Simulation summary

Within BLYP, AsNi2(111) in Fm-3m (6.2-Å-thick slab) is found to have a DOS within ~0.2 eV of EF of 0.709 states/eV per atom.
A thin film exposing the (001) face of In2Ni2Sr (film thickness ~10 Å, plane indexed on the ordered lattice, Al replacing the outermost In atoms) was studied in HISS+SOC, where its DOS within ~0.2 eV of EF equals 0.559 states/eV per atom.
The (001) surface of Ni4Al in Imma (11.9 Å film) was studied in r2SCAN meta-GGA, where its DOS within ~0.2 eV of EF equals 0.718 states/eV per atom, its DOS spin polarization near EF equals -44.41 % and its highest spin magnetic moment among all atomic sites equals 0.564 μB.
Within HISS, BNTi2(001) in Cmcm (6.0-Å-thick slab) is found to have a DOS within ~0.2 eV of EF of 0.299 states/eV per atom.
Within r2SCAN meta-GGA, Al2CuNiRu(110) in I4mm (6.3-Å-thick slab) is found to have a DOS within ~0.2 eV of EF of 0.517 states/eV per atom.
The (10-10) surface of Ta2Ni3Ge in P63/mmc (8.4 Å film) was studied in r2SCAN meta-GGA, where its DOS within ~0.2 eV of EF equals 1.352 states/eV per atom.
Al6Ir5Rh(010) in Cmmm (6.3-Å-thick slab) was studied in MS0 (remark: doubtful), where its DOS within ~0.2 eV of EF equals 0.450 states/eV per atom.
IrSi(010) in P2_1/c (6.8-Å-thick slab) was studied in HSE06 hybrid DFT, where its DOS within ~0.2 eV of EF equals 0.203 states/eV per atom.
Within HSE06 hybrid DFT, BiNb5(100) in Cmmm (4.6-Å-thick slab) (remark: doubtful) is found to have a DOS within ~0.2 eV of EF of 0.601 states/eV per atom.
Within HISS, Au2PdZn6(001) in C2/m (7.8-Å-thick slab) is found to have a DOS within ~0.2 eV of EF of 0.242 states/eV per atom.
AgSc4Zr in P4/mmm was studied in optB86b-vdW, where its DOS within ~0.2 eV of EF equals 1.567 states/eV per atom.
A (110) film of Sc4PdIn3 (about 9 Å thick (on the ordered crystal's own axes), with Ga for the outermost In) was studied in GGA-PBEsol, where its DOS within ~0.2 eV of EF equals 0.869 states/eV per atom.